Calculated properties

formula & space group & theory & theoretical least direct gap by G0W0 with spin-orbit coupling [eV] & theoretical excess of the least direct gap over the band gap by G0W0 with spin-orbit coupling [eV] \\
\hline
KGeSiH & No. 164 & G0W0@r2SCAN (with r2SCAN's spin-orbit coupling added) & 2.42 & 0.00 \\
Sc2(SeO3)3·3H2O & R3c & G0W0@r2SCAN (with r2SCAN's spin-orbit coupling added) & 7.84 & 0.02 \\
double perovskite Ba$_2$CaTeO$_6$ & - & G0W0@r2SCAN (with r2SCAN's spin-orbit coupling added) & 6.10 & 0.00 \\
Tl$_3$(BH$_4$)Br$_2$ & No. 63 & G0W0@r2SCAN (with r2SCAN's spin-orbit coupling added) & 3.98 & 0.10 \\
LiSbP2Se6 & R-3 & G0W0@r2SCAN (with r2SCAN's spin-orbit coupling added) & 2.31 & 0.11 \\
KLaTe2 & R-3m & G0W0@r2SCAN (with r2SCAN's spin-orbit coupling added) & 3.20 & 0.71 \\
Cs$_2$PoI$_6$ & No. 225 & G0W0@r2SCAN (with r2SCAN's spin-orbit coupling added) & 2.33 & 0.10 \\
NaAlTe$_2$ (sodium aluminum telluride) & No. 140 & G0W0@r2SCAN (with r2SCAN's spin-orbit coupling added) & 2.67 & 0.12 \\
tetragonal CsTlI2 & P4/mmm, no. 123 & G0W0@r2SCAN (with r2SCAN's spin-orbit coupling added) & 4.25 & 0.37 \\
In$_3$PO$_4$ & No. 173 & G0W0@r2SCAN (with r2SCAN's spin-orbit coupling added) & 2.39 & 0.94 \\
CsGaSbBr$_7$ & No. 11 & G0W0@r2SCAN (with r2SCAN's spin-orbit coupling added) & 4.63 & 0.19 \\
Na3BiO4 & P2/c & G0W0@r2SCAN (with r2SCAN's spin-orbit coupling added) & 3.38 & 0.09 \\